First-principles data

DFT-HSE06 gives Mo in an interstitial position in silicon (charge +1, spin 1/2, about C3v symmetry, nucleus: Si with 4 Si at 2.35 to 2.46 Å and 1 Mo at 2.72 Å, 2.72 Å from the atom with the most spin, mean of 3 alike) (remark: sensitive to the k-mesh) a net spin within the atom's Voronoi cell of 0.067 electrons, a s-projected spin magnetization within the atom's PAW sphere of 0.002 electrons, a Np↑ − Np↓ in the atom's PAW sphere of 0.029 electrons and a d-orbital spin population in the atom's PAW sphere of -0.001 electrons. DD-PBE0 on HSE06 geometries gives the vacancy–vacancy complex (v_{Si}–v_{Ge}) in zinc-blende Si₀.₅Ge₀.₅ (an ordered alloy, charge -3, spin 1/2, about C1 symmetry, nucleus: Si with 3 Ge at 2.41 to 2.51 Å, 4.28 Å from the atom with the most spin) (remark: sensitive to the k-mesh) a net spin within the atom's Voronoi cell of 0.053 electrons. PBEsol on HSE06 geometries gives N substituting for O in rutile tin dioxide (P4₂/mnm) (charge 0, spin 1/2, about C2v symmetry, nucleus: Sn with 6 O at 2.04 to 2.07 Å, 4.7 Å from the atom with the most spin) a net spin within the atom's Voronoi cell of -0.001 electrons. PBEsol on HSE06 geometries predicts that the H–H complex (Hᵢ–Hᵢ) in baddeleyite-type hafnium oxide (charge +1, spin 1/2, about C1 symmetry, nucleus: Hf with 7 O at 2.03 to 2.28 Å, 3.55 Å from the atom with the most spin) (remark: this charge is never the stable one) has a net spin within the atom's Voronoi cell of 0.018 electrons. r2SCAN on HSE06 geometries predicts that the Ge–F complex (Ge_{Si}–F_{O}) in alpha-quartz silica (P3₂21) (charge 0, spin 1/2, about C1 symmetry, nucleus: Si with 4 O at 1.60 to 1.61 Å, 3.17 Å from the atom with the most spin) has a net spin within the atom's Voronoi cell of 0.005 electrons. PBEsol on HSE06 geometries predicts that Zn on Si's site in 4H-SiC (P63mc) (4H polytype, charge +1, spin 3/2, on the hexagonal site of Si, about C3v symmetry, nucleus: Si with 4 C at 1.87 to 1.89 Å, 1.87 Å from the atom with the most spin, mean of 3 alike) has a net spin within the atom's Voronoi cell of 0.012 electrons. r2SCAN on HSE06 geometries predicts that C substituting for N in aluminum nitride (charge +1, spin 1, about C1 symmetry, nucleus: Al with 3 N at 1.86 to 1.89 Å and 1 C at 1.97 Å, 1.97 Å from the atom with the most spin) has a net spin within the atom's Voronoi cell of 0.002 electrons. PBEsol on HSE06 geometries predicts that O substituting for N in β-silicon nitride (charge -2, spin 1/2, on the N site with 3 Si at a mean 1.74 Å, about C1 symmetry, nucleus: Si with 4 N at 1.71 to 1.74 Å, 5.1 Å from the atom with the most spin) (remark: this charge is never the stable one) has a net spin within the atom's Voronoi cell of 0.008 electrons.